Computed values

formula & symmetry & theory & volume [Å³/atom] \\
\hline
CuRhTeSe$_3$ & Pc & r2SCAN & 20.1 \\
Ta$_3$MoSe$_2$ & P4mm & r²SCAN+rVV10 & 18.6 \\